| compound | space group | system | functional | result | experiment |
|---|---|---|---|---|---|
| TaW | Cmmm | (010)-oriented surface, 13.9 Å thick film | DFT-PBE | calculated VBM–CBM gap 0.00 eV | - |
| NZr | P6$_{3}$/mmc | - | DFT-PBEsol | lattice parameter along the a axis 3.163 Å; c-axis lattice parameter 5.437 Å; density 7.418 g/cm3; mean nearest-neighbour distance 2.277 Å; min. internuclear distance 2.277 Å | NZr (Fm-3m): density 7.32 g/cm³ (theoretical density) |
| GeSi$_{3}$W$_{2}$ | Amm2 | (010)-oriented surface, 6.9 Å thick film | DFT-PBE | density of states within about 0.2 eV of the Fermi energy 0.691 states/eV per atom | - |
| CoPdSi2 | P21 | (100) surface, 13.8 Å film | PW91 | workfunction 4.68 eV | - |
| C$_{4}$Ta$_{3}$Zr | Pm$\bar{3}$m | - | PET-OMAD-S (machine-learned potential) | modulus of rigidity (Hill average) 157.5 GPa; isotropic Young's modulus in the Voigt–Reuss–Hill (VRH) scheme 398.5 GPa; mixing energy relative to TaC and ZrC in the Fm$\bar{3}$m structure -23.05 meV/atom; Poisson's ratio from the Hill-averaged bulk and shear moduli 0.265; polycrystalline longitudinal sound velocity 6.271 km/s; polycrystalline transverse sound velocity 3.544 km/s | - |
| C$_{3}$Ge$_{2}$Si | Cm | (010)-oriented surface, 9.6 Å thick film | hybrid DFT (HSE06) | calculated VBM–CBM gap 0.49 eV | - |
| Ge$_{3}$S$_{2}$SeSn$_{3}$Te$_{3}$ | Cm | - | DFT-PBEsol | min. internuclear distance 2.735 Å | - |
| Al$_{2}$C$_{2}$TiV$_{3}$ | P3m1 | - | DFT-PBEsol | ΔH$_{f}$ -0.63 eV per atom | - |